Simulation summary

crystal	case	functional	remark	result
aqueous complex formation ([Sn(H2O)5]^2+ + SO4^2- = [Sn(SO4)(H2O)3] + 2 H2O)	ligand, in any protonation state: sulfate	ωB97M-V/SMD//B3LYP-D4 with 12 explicit outer waters	this method missed its lab check; the method's mean absolute error on like measurements is 1.8 log units	log10 of the stability constant at 25 °C 1.4; ΔrG⦵(25 °C) -8.0 kJ/mol
anation of [In(H2O)6]³⁺ by NCS⁻ in aqueous medium to yield [In(NCS)(H2O)5]²⁺ and H2O	ligand, in any protonation state: thiocyanate	ωB97M-V/SMD//B3LYP-D4 with 12 explicit outer waters plus a DLPNO-CCSD(T) correction found without them	the same calculation in ωB97M-V/SMD missed its lab check; the method's mean absolute error on like measurements is 2.3 log units	log10 of the stability constant at 25 °C 3.5
anation of [Fe(H2O)6]³⁺ by C2H2N3⁻ in aqueous medium to yield [Fe(C2H3N3)(OH)(H2O)4]²⁺ and H2O	ligand, in any protonation state: 1,2,4-triazole	ωB97M-V/SMD//B3LYP-D4 with no outer waters	this method missed its lab check; the method's mean absolute error on like measurements is 8.1 log units	log10 of the stability constant at 25 °C 23.1; ΔrG⦵(25 °C) -131.8 kJ/mol
ligand substitution [La(H2O)9]³⁺ + HPO4²⁻ → [La(HPO4)(H2O)8]⁺ + H2O in water	ligand, in any protonation state: phosphate	ωB97M-V/SMD//B3LYP-D4 with no outer waters	this method missed its lab check; the method's mean absolute error on like measurements is 8.1 log units	log10 of the stability constant at 25 °C 11.1; ΔrG⦵(25 °C) -63.2 kJ/mol
the aqueous equilibrium [Fe(NH2OH)(H2O)5]³⁺ + NH2OH ⇌ [Fe(NH2OH)2(H2O)4]³⁺ + H2O	ligand, in any protonation state: hydroxylamine	LC-ωPBE-D3(BJ)/SMD//B3LYP-D4 with no outer waters	the same calculation in ωB97M-V/SMD missed its lab check; the method's mean absolute error on like measurements is 8.8 log units	log10 of the stability constant at 25 °C 7.1
the aqueous equilibrium [Bi(H2O)8]³⁺ + Cl⁻ ⇌ [BiCl(H2O)7]²⁺ + H2O	-	ωB97M-V/SMD//B3LYP-D4 with no outer waters	this method missed its lab check; the method's mean absolute error on like measurements is 8.1 log units	log10 of the stability constant at 25 °C 12.1; ΔrG⦵(25 °C) -68.8 kJ/mol
solution-phase equilibrium C2H4NO2⁻ + [Zn(H2O)6]²⁺ ⇌ [Zn(C2H4NO2)(H2O)4]⁺ + 2 H2O (solvent: water)	ligand, in any protonation state: acetohydroxamate	ωB97M-V/SMD//B3LYP-D4 with 12 explicit outer waters	this method missed its lab check; the method's mean absolute error on like measurements is 1.8 log units	log10 of the stability constant at 25 °C 7.5; ΔrG⦵(25 °C) -42.6 kJ/mol
reaction [Zn(H2O)6]²⁺ + H2PO2⁻ ⇌ [Zn(H2PO2)(H2O)5]⁺ + H2O in aqueous solution	ligand, in any protonation state: hypophosphite	PBE0-D3(BJ)/SMD//B3LYP-D4 with 12 explicit outer waters	the same calculation in ωB97M-V/SMD missed its lab check; the method's mean absolute error on like measurements is 2.2 log units	log10 of the stability constant at 25 °C 1.3
aqueous complexation reaction [In(H2O)6]3+ + C3H4N2 = [In(C3H4N2)(H2O)5]3+ + H2O	ligand, in any protonation state: pyrazole	ωB97M-V/SMD//B3LYP-D4 with 12 explicit outer waters plus a DLPNO-CCSD(T) correction found without them	the same calculation in ωB97M-V/SMD missed its lab check; the method's mean absolute error on like measurements is 2.3 log units	log10 of the stability constant at 25 °C 2.6
the aqueous equilibrium [Ru(H2O)6]³⁺ + C5H7NO4²⁻ ⇌ [Ru(C5H8NO4)(OH)(H2O)3]⁺ + 2 H2O	ligand, in any protonation state: L-glutamate	r2SCAN-D4/SMD//B3LYP-D4 with no outer waters	the same calculation in ωB97M-V/SMD missed its lab check; the method's mean absolute error on like measurements is 8.8 log units	log10 of the stability constant at 25 °C 42.3
reaction of [Pt(H2O)4]²⁺ with NH3 in water to give [Pt(NH3)(H2O)3]²⁺ and H2O	-	r2SCAN-D4/SMD//B3LYP-D4 with 12 explicit outer waters	the same calculation in ωB97M-V/SMD missed its lab check; the method's mean absolute error on like measurements is 1.9 log units	log10 of the stability constant at 25 °C 13.2
solution-phase equilibrium C5H10NO2S⁻ + [Co(H2O)6]²⁺ ⇌ [Co(C5H10NO2S)(H2O)3]⁺ + 3 H2O (solvent: water)	ligand, in any protonation state: L-methioninate	PBE0-D3(BJ)/SMD//B3LYP-D4 with 12 explicit outer waters	the same calculation in ωB97M-V/SMD missed its lab check; the method's mean absolute error on like measurements is 2.2 log units	log10 of the stability constant at 25 °C 12.2